Simulation summary

Calculations on Cu₂GeS₃ (Imm2, no. 44) with DFT (LDA) (remark: doubtful: it includes the strain energy of another functional's geometry) yield an energy difference ΔE with respect to the Cmc21 phase of -8.680 meV per atom.